{"compound": "bare Mo(110)", "system": "reaction Ta(NtBu)(NMe2)3 → Ta(NtBu)(NMe2)2* + NMe2* (Ta(NtBu)(NMe2)3 = (tert-butylimido)tris(dimethylamido)tantalum) at a full inhibitor layer of aniline (bound by aniline → C6H6N* + ½ H2; 2.6 per nm²), less one molecule per cell,, 1.54 nm² cell", "method": "rev-vdW-DF2//r²SCAN+rVV10", "remark": "not checked against measurements; from a constrained structure, not a true saddle", "apparent barrier (transition state vs. separated reactants) [eV]": -0.35, "transition-state energy difference between the inhibited and uninhibited surfaces (inhibited − uninhibited, each at its best site) [eV]": 3.05}
{"compound": "bare Cu(111) surface", "system": "reaction HfCp(NMe2)3 → C11H22HfN3* + H* (by C-H scission; HfCp(NMe2)3 = (cyclopentadienyl)tris(dimethylamido)hafnium) at a full inhibitor layer of (dimethylamino)dimethyl(octyl)silane (bound by SiMe2(nOct)(NMe2) → SiC12H28N* + ½ H2; 1.3 per nm²), less one molecule per cell,, cell footprint 1.48 nm²", "method": "rev-vdW-DF2//r²SCAN+rVV10", "remark": "not checked against measurements", "apparent barrier (transition state vs. separated reactants) [eV]": -0.51, "energy barrier with respect to the adsorbed state [eV]": 0.67, "transition-state energy difference between the inhibited and uninhibited surfaces (inhibited − uninhibited, each at its best site) [eV]": -0.16, "ΔE, separated reactants → adsorbed products [eV]": -0.76}
{"compound": "bare TiN(100)", "system": "reaction CCTBA → Co2(CO)5(C6H10)* + CO* (CCTBA = dicobalt hexacarbonyl tert-butylacetylene) at a full inhibitor layer of aniline (bound by aniline → C6H6N* + ½ H2; 4.5 per nm²), less one molecule per cell,, 1.78 nm² cell", "method": "rev-vdW-DF2//r²SCAN+rVV10", "remark": "not checked against measurements", "apparent barrier (transition state vs. separated reactants) [eV]": 0.99, "energy barrier with respect to the adsorbed state [eV]": 1.71, "transition-state energy difference between the inhibited and uninhibited surfaces (inhibited − uninhibited, each at its best site) [eV]": 2.39, "ΔE, separated reactants → adsorbed products [eV]": 0.98}
{"compound": "hydroxylated hexagonal La2O3(0001) (10.0 OH/nm²)", "system": "reaction O-H* + Ru(tmm)(CO)3 → O-Ru(CO)3(tmm·H)* (Ru(tmm)(CO)3 = tricarbonyl(trimethylenemethane)ruthenium), cell footprint 1.20 nm²", "method": "optB88-vdW//r²SCAN+rVV10", "remark": "r2SCAN+rVV10 missed its lab check on barriers; the saddle may be that of another motion; the slab has a lower form; the surface has many forms, and lower ones may exist", "apparent barrier (transition state vs. separated reactants) [eV]": 0.10}
{"compound": "amorphous Si3N4, surface groups: 4.3 NH2/nm² + 4.3 NH/nm²", "system": "reaction [C6H12BO2]* + Ru(tmm)(CO)3 → [C6H12BO2]Ru(tmm)(CO)2* + CO (Ru(tmm)(CO)3 = tricarbonyl(trimethylenemethane)ruthenium) at a full inhibitor layer of pinacolborane (bound by HBpin + H* → BC6H12O2* + H2; 1.7 per nm²), less one molecule per cell,, cell footprint 1.16 nm²", "method": "r²SCAN+rVV10", "remark": "not checked against measurements; its edge-sharing tetrahedra may be unusually reactive; one patch of a glass that a learned potential made; the slab has a lower form", "apparent barrier (transition state vs. separated reactants) [eV]": 1.27, "energy barrier with respect to the adsorbed state [eV]": 2.06, "ΔE, separated reactants → adsorbed products [eV]": 0.98, "ΔEr for non-interacting reactants going to non-interacting products [eV]": 1.15}
{"compound": "hydroxyl-covered (-111) face of monoclinic-phase HfO2 with 2.3 singly coordinated and 2.3 bridging OH species per nm²", "system": "reaction O-H* + MoO2Cl2 → O-MoO2Cl* + HCl at a full inhibitor layer of butanethiol (bound by BuSH + OH* → C4H9S* + H2O; 3.8 per nm²), cell footprint 1.31 nm²", "method": "rev-vdW-DF2//r²SCAN+rVV10", "remark": "not checked against measurements; from a constrained structure, not a true saddle; the inhibitors move aside, over an unknown barrier; the products lie above the transition state", "apparent barrier (transition state vs. separated reactants) [eV]": 0.43, "transition-state energy difference between the inhibited and uninhibited surfaces (inhibited − uninhibited, each at its best site) [eV]": 1.97}
{"compound": "a-Al2O3 slab with 7.2 surface OH per nm²", "system": "reaction MoCl5 → MoCl4* + Cl* at a full inhibitor layer of 1,2-ethanedithiol (bound by ethanedithiol + OH* → C2H5S2* + H2O; 2.7 per nm²), cell footprint 1.11 nm²", "method": "HSE06-D3(BJ)//r²SCAN+rVV10", "remark": "not checked against measurements; from a constrained structure, not a true saddle; its electronic state is in doubt; one patch of a glass that a learned potential made; the slab has a lower form", "apparent barrier (transition state vs. separated reactants) [eV]": -0.19, "energy barrier with respect to the adsorbed state [eV]": 1.30, "transition-state energy difference between the inhibited and uninhibited surfaces (inhibited − uninhibited, each at its best site) [eV]": 1.77}
{"compound": "OH-terminated disordered RuO2 layer on Ru(0001) at 3.8 OH/nm², modelling native ruthenium oxide", "system": "reaction O-H* + HfCpCl3 → O-Hf(C5H5)Cl2* + HCl (HfCpCl3 = trichloro(cyclopentadienyl)hafnium), cell footprint 1.57 nm²", "method": "optB88-vdW//r²SCAN+rVV10", "remark": "r2SCAN+rVV10 missed its lab check on barriers; a higher saddle may lie on the way; its electronic state is in doubt; one patch of a glass that a learned potential made; other bonds change too", "apparent barrier (transition state vs. separated reactants) [eV]": -0.41}
{"compound": "bare W(110) surface", "system": "reaction [C6H5N]H* + Hf(NMe2)4 → [C6H5N]Hf(NMe2)3* + HNMe2 (Hf(NMe2)4 = tetrakis(dimethylamido)hafnium) at a full inhibitor layer of aniline (bound by aniline → C6H6N* + ½ H2; 2.7 per nm²), less one molecule per cell,, cell footprint 1.48 nm²", "method": "rev-vdW-DF2//r²SCAN+rVV10", "remark": "not checked against measurements; its electronic state is in doubt", "apparent barrier (transition state vs. separated reactants) [eV]": -0.31, "energy barrier with respect to the adsorbed state [eV]": 0.56}
{"compound": "SiOCH, modeled as methylated amorphous SiO2 with 2.8 Si-CH3 and 1.4 OH per nm²", "system": "reaction O-H* + NiCp2 → O-Ni(C5H5)* + CpH (NiCp2 = bis(cyclopentadienyl)nickel) at a full inhibitor layer of (dimethylamino)trimethylsilane (bound by SiMe3(NMe2) + H* → SiC3H9* + C2H7N; 0.7 per nm²), cell footprint 1.45 nm²", "method": "r²SCAN+rVV10", "remark": "not checked against measurements; one patch of a glass that a learned potential made; the slab may have a lower form", "apparent barrier (transition state vs. separated reactants) [eV]": 0.99, "energy barrier with respect to the adsorbed state [eV]": 1.56, "transition-state energy difference between the inhibited and uninhibited surfaces (inhibited − uninhibited, each at its best site) [eV]": 0.75, "ΔE, separated reactants → adsorbed products [eV]": 0.25, "ΔEr for non-interacting reactants going to non-interacting products [eV]": 0.95}
{"compound": "clean distorted cubic-phase TaN(100)", "system": "reaction Hf(NMe2)4 → C8H23HfN4* + H* (by C-H scission, on the surface's metal atoms; Hf(NMe2)4 = tetrakis(dimethylamido)hafnium) at a full inhibitor layer of bis(dimethylamino)dimethylsilane (bound by SiMe2(NMe2)2 → SiC4H12N* + C2H6N*; 1.3 per nm²), less one molecule per cell,, cell footprint 1.54 nm²", "method": "optB88-vdW//r²SCAN+rVV10", "remark": "not checked against measurements; its electronic state is in doubt; the ideal slab's distortion is peculiar to this cell", "apparent barrier (transition state vs. separated reactants) [eV]": -3.08, "energy barrier with respect to the adsorbed state [eV]": 0.29, "transition-state energy difference between the inhibited and uninhibited surfaces (inhibited − uninhibited, each at its best site) [eV]": -0.12, "ΔE, separated reactants → adsorbed products [eV]": -3.82}
{"compound": "Ru(0001)-(2×2)-O (0.25 ML, hcp sites)", "system": "reaction Ru(tmm)(CO)3 → Ru(tmm)(CO)2* + CO* (Ru(tmm)(CO)3 = tricarbonyl(trimethylenemethane)ruthenium) at a full inhibitor layer of (dimethylamino)trimethylsilane (bound by SiMe3(NMe2) → SiC3H9* + C2H6N*; 1.1 per nm²), less one molecule per cell,, cell footprint 1.76 nm²", "method": "r²SCAN+rVV10", "remark": "not checked against measurements", "apparent barrier (transition state vs. separated reactants) [eV]": -2.56, "energy barrier with respect to the adsorbed state [eV]": 0.47, "transition-state energy difference between the inhibited and uninhibited surfaces (inhibited − uninhibited, each at its best site) [eV]": 0.25, "ΔE, separated reactants → adsorbed products [eV]": -3.28}
{"compound": "bare Co(0001) surface", "system": "reaction RuCp2 → Ru(C5H5)* + C5H5* (RuCp2 = bis(cyclopentadienyl)ruthenium), cell footprint 0.84 nm²", "method": "optB88-vdW//r²SCAN+rVV10", "remark": "r2SCAN+rVV10 missed its lab check on barriers; a higher saddle may lie on the way; crowded by its periodic images", "apparent barrier (transition state vs. separated reactants) [eV]": -0.44}
{"compound": "amorphous WO3 with 4.1 OH per nm² (a model of tungsten's native oxide)", "system": "reaction [C4H9O3P]H* + HfCl4 → [C4H9O3P]HfCl3* + HCl at a full inhibitor layer of butylphosphonic acid (bound by BuPO3H2 + OH* → PC4H10O3* + H2O; 1.4 per nm²), 1.46 nm² cell", "method": "r²SCAN+rVV10", "remark": "not checked against measurements; an unconfirmed saddle; one patch of a glass that a learned potential made", "apparent barrier (transition state vs. separated reactants) [eV]": -0.72, "energy barrier with respect to the adsorbed state [eV]": 0.49}
{"compound": "native oxide of Co metal (wurtzite CoO(0001) model, 5.7 bridging OH groups per nm²)", "system": "reaction O-[C6H11]* + MoO2Cl2 → O-MoOCl2(O[C6H11])* at a full inhibitor layer of 3-hexyne (bound by hexyne + H* → C6H11*; 2.8 per nm²), less one molecule per cell,, cell footprint 1.40 nm²", "method": "r²SCAN+rVV10", "remark": "not checked against measurements; an unconfirmed saddle; its electronic state is in doubt", "apparent barrier (transition state vs. separated reactants) [eV]": -0.29, "energy barrier with respect to the adsorbed state [eV]": 1.92}
{"compound": "hydroxylated monoclinic ZrO2(-111), with 4.5 bridging OH per nm², carrying the product of Mo(PhEt)2 → Mo(PhEt)* + PhEt", "system": "reaction Mo(PhEt)* + H2 → Mo(H2)* + PhEt (with the co-reactant's H-H bond parted), cell footprint 1.33 nm²", "method": "ωB97M-V//r²SCAN+rVV10", "remark": "not checked against measurements; a lower path may exist; a spin crossing wasn't calculated; the precursor's own reaction is doubtful; the products lie above the transition state; the saddle covers only an earlier part of the step", "apparent barrier (transition state vs. separated reactants) [eV]": 0.09}
{"compound": "bare Rh(111)", "system": "reaction Ru(EtCp)2 → Ru(EtCp)* + EtCp* (Ru(EtCp)2 = bis(ethylcyclopentadienyl)ruthenium), 0.99 nm² cell", "method": "RPBE//r²SCAN+rVV10", "remark": "r2SCAN+rVV10 missed its lab check on barriers; a higher saddle may lie on the way; crowded by its periodic images; its electronic state is in doubt; r2SCAN+rVV10's magnetism here may be an artefact", "apparent barrier (transition state vs. separated reactants) [eV]": 0.87}
{"compound": "amorphous MoO3 with 4.1 OH per nm² (a model of molybdenum's native oxide)", "system": "reaction [C5H4N]H* + HfCl4 → [C5H4N]HfCl3* + HCl at a full inhibitor layer of pyridine (bound by pyridine → C5H4N* + H*; 2.0 per nm²), 1.46 nm² cell", "method": "HSE06-D3(BJ)//r²SCAN+rVV10", "remark": "not checked against measurements; from a constrained structure, not a true saddle; one patch of a glass that a learned potential made", "apparent barrier (transition state vs. separated reactants) [eV]": 0.72}